When hydroxylated m-ZrO2(001) (7.5 bridging OH/nm²) after adsorption of 5.6 HCl/nm² (periodic surface cell, 1.07 nm² in area) is calculated with r2SCAN+rVV10 (remark: a rebuilt layer, which a real surface needn't reach; from a provisional projection), the pre-modification mean ICOHP of the back bonds to O that survive, at surface Zr that becomes bonded to 1 added Cl is -4.04 eV and the average Zr-O back-bond ICOHP after surface modification (unbroken bonds, surface Zr with 1 added Cl) is -4.20 eV.

When CH3CH2OH* dissociation to CH3CH2O* + H* on Cl/Ir(111) with 7.8 Cl atoms/nm² (slab area 1.03 × 10⁻¹⁴ cm² per cell) is calculated with optB88-vdW//rev-vdW-DF2 (remark: not checked against measurements; the layer rearranges into a higher form than its reference, and a lower one may exist; the search may have missed a lower arrangement of the layer), the reaction energy with each species adsorbed separately is 0.94 eV.